Calculated properties

monoclinic WSeCl3 [#12] by HSE06 → calculated band gap 2.12 eV
orthorhombic Na4Ba3Bi4 [#71] by r2SCAN+rVV10 → ρ 5.90 g/cm3, E_hull (compound itself excluded from the hull) 4 meV/atom, E_coh 2.81 eV/atom, electronic density of states at the Fermi level N(EF) 0.14 per eV per atom
trigonal CaMgRh2B2 [#164] by r²SCAN → ρ 5.27 g/cm3, E_hull (compound itself excluded from the hull) 200 meV/atom, E_coh 4.91 eV/atom, electronic density of states at the Fermi level N(EF) 0.49 per eV per atom
tetragonal Mg2MnH7 [#102] by r²SCAN → net magnetization 0.00 μB per atom
rhombohedral molybdenum(III) oxide [#167] by r2SCAN+U → net magnetization 0.00 μB per atom
NaZnN [Cmme] by AFQMC on cohesion (with the RPA's size correction) → AFQMC atomization energy per atom 2.50 eV/atom, fraction of the cohesive energy due to electron correlation 67 %
monoclinic Mn5Fe2S8 [#5] by r2SCAN+rVV10 → max. atomic moment 4.09 μ_B, volume magnetization μ0M 0.19 T, ferromagnetic stabilization energy relative to the lowest competing magnetic order -368.4 meV per magnetic atom
tetragonal YMn4Al8 [#139] by PBE → ΔHf -0.34 eV/atom
cubic sodium trifluoroberyllate [#198] by r²SCAN → ΔHf -3.22 eV/atom
cubic ThRhBi [#216] by PBE → ρ 11.40 g/cm3, E_coh 5.70 eV/atom
chalcopyrite copper aluminum disulfide by derived from the RPA on formation and cohesion (on PBEsol's orbitals) → ΔEf per S atom (RPA) -2.01 eV
orthorhombic CsRb2Mo3Re3As6 [#38], NSP calculation by r²SCAN → ρ 6.03 g/cm3, E_coh 4.32 eV/atom
orthorhombic Co2O(PO4) [#74] by r2SCAN+U → ρ 4.42 g/cm3
monoclinic Rb(HF)F·H2O [#7] by DD-r2SCANH with spin-orbit coupling → DD-r2SCANH minimum direct gap minus fundamental gap 0.00 eV
orthorhombic Rb2U3O9 [#47] by HSE06 → calculated Eg^dir 2.77 eV
cubic NaAg6O8 [#225] by r²SCAN → ρ 5.61 g/cm3, E_hull (compound itself excluded from the hull) 62 meV/atom, E_coh 3.01 eV/atom, electronic density of states at the Fermi level N(EF) 0.48 per eV per atom